Computed values

Task: estimate the DFT-r2SCAN result for F diffusion along the coincidence interface of Rh(111) with β-Si₃N₄(0001) (matched at 25:3 surface cells, rotated by 30°, Si3N4 strained by 2% and 2%) (remark: this method missed its lab check; an idealized interface; metastable, as the host can rebuild around the defect).
Answer: barrier to interstitial diffusion of F along [1̄01] 1.76 eV and barrier to interstitial diffusion of F along [12̄1] 1.76 eV

Task: estimate the DFT-r2SCAN result for fluorine diffusion along the coincidence-site-lattice interface between iridium (111) and titanium-terminated TiN(111) (matched at 16:13 surface cells, rotated by 13.9°, TiN strained by 0.8% and 0.8%) (remark: this method missed its lab check; an idealized interface).
Answer: barrier to interstitial diffusion of F along [1̄01] 2.22 eV and barrier to interstitial diffusion of F along [12̄1] 2.22 eV